Simulation summary

compound & symmetry & case & theory & remark & E$_{f}$ [eV/atom] \\
\hline
Al$_{3}$In$_{3}$P$_{5}$Sb & No. 156 & - & MS-B86bl & - & -0.3 \\
Sr3NiNb2O9 & P-3m1 & - & r²SCAN & - & -3.0 \\
LaFe2Si & P63/mmc & - & PBEsol & - & -0.4 \\
Nb6AgPd3 & Amm2 & - & HSE06 & - & -0.2 \\
NbTiSr$_{2}$O$_{6}$ & No. 12 & - & SOGGA & - & -3.1 \\
HfCoMnSi$_{2}$ & No. 119 & - & MACE-MPA-0 (machine-learned potential) & doubtful: it relaxed to a cell whose proportions differ from the given one's by over 8% & -0.6 \\
MoW$_{2}$Se$_{3}$STe$_{2}$ & No. 1 & 38% unlike-species pairs, P1 ordering & r2SCAN+D3(BJ) & - & -0.5 \\
Ca3ZnTaNbO9 & P3m1 & - & r²SCAN & - & -3.0 \\
Ba2Ag4Sn2SeS5Te2 & P1 & - & PBEsol & - & -0.7 \\
RhPt$_{4}$ & No. 87 & - & r²SCAN & - & 0.0 \\
In$_{2}$Cd$_{2}$AuIr & No. 123 & - & r2SCAN+SOC & doubtful: it includes the strain energy of another functional's geometry & -0.2 \\
NbVPt14 & Imm2 & - & r²SCAN & - & -0.3 \\
Cs$_{3}$H$_{2}$F & No. 139 & - & PBEsol+D3 & - & -1.1 \\
Fe4Ni & I4/m & - & SevenNet-l3i5 (machine-learned potential) & - & 0.0 \\
Sc5Ir4Pd & P4/mmm & - & LDA & doubtful: it includes the strain energy of another functional's geometry & -1.0 \\
Sr2Y2O4IBr & P4mm & - & BEEF-vdW & doubtful: it includes the strain energy of another functional's geometry & -2.9 \\